Calculated properties

HSE06 gives SrYCuSe2S (Cmcm, No. 63) an electronic contribution to the dielectric constant of 6.21, a refr. index of 2.49, a n_max − n_min of 0.120, a sub-bandgap reflectance of 0.183 and an α_el of 21.2 Å³ per formula unit.
r²SCAN predicts that BaSr2Y6O12 (P-6, No. 174) has an electronic contribution to the dielectric constant of 3.91, an ionic dielectric constant of 18.3, a refr. index of 1.98, a n_max − n_min of 0.024, a sub-bandgap reflectance of 0.108 and an α_el of 37.1 Å³ per formula unit.
r²SCAN predicts that Ca5Ga6O14 (Cmc21) has an electronic contribution to the dielectric constant of 3.23, an ionic dielectric constant of 7.26, a refr. index of 1.80, a n_max − n_min of 0.005, a sub-bandgap reflectance of 0.081 and an α_el of 34.5 Å³ per formula unit.
r2SCAN+U and HSE06 predicts that NiZrF6 (R-3, No. 148) has an electronic contribution to the dielectric constant of 2.20, an ionic dielectric constant of 3.53, a refr. index of 1.48, a n_max − n_min of 0.010, a sub-bandgap reflectance of 0.038 and an α_el of 7.87 Å³ per formula unit.